DFT results

Q: What does HSE06 give for a defect pair of a Ta substitutional on Hf and a Sr substitutional on Hf (Ta$_\text{Hf}$–Sr$_\text{Hf}$) in ferroelectric orthorhombic HfO$_2$ (remark: Sr_Hf–Ta_Hf(-7) may not be converged; some electrons of Sr_Hf–Ta_Hf(-7) may be the host's own)?
A: The net spin moment at charge -7 is 0 μ_B.